Calculated properties

[HSE06] Lu/Nb co-doped tetragonal ZrO2 (P42/nmc) with 3.12% Lu and 3.12% Nb on the cation sites, stress-free, one quasi-random Zr30LuNbO64 cell (remark: not checked against measurements): shortest pseudocubic lattice parameter = 5.076 angstrom, median of the three pseudocubic lattice parameters = 5.080 angstrom, longest pseudocubic axis = 5.206 angstrom
[LDA] La:Hf0.5Zr0.5O2 in the antipolar Pbca phase, 6.25 cation% La, with compensating V_O on 1.56% of O sites, clamped to the polar phase's (001) plane at -3% biaxial strain, in its own lowest orientation, one quasi-random Hf15Zr15La2O63 cell (remark: not checked against measurements): shortest pseudocubic lattice parameter = 4.872 angstrom, median of the three pseudocubic lattice parameters = 5.068 angstrom, longest pseudocubic axis = 5.271 angstrom